DFT results

- bare Mo(110) vs. a-Ta2O5 (4.7 OH/nm²), initial uptake of MoCl5 after the inhibitor pyridine (100 Pa; a layer with a one-molecule gap in each cell wherever it stays), 10 Pa precursor partial pressure: transition-state theory on rev-vdW-DF2//r2SCAN+rVV10 (no better than guessing on published processes) (remark: this method missed its lab check on sticking probabilities; first steps on ideal surfaces, not a film's selectivity; one patch of a glass that a learned potential made; the slab has a lower form; this approach missed its lab check on selectivity; uptake on Mo(110) may be too high; uptake on Ta2O5 may be too high) log10 of the ratio of the uptake rate on Mo(110) to that on Ta2O5 at 250 °C 0.0, log10 of the ratio of the uptake rate on Mo(110) to that on Ta2O5 at 400 °C -0.2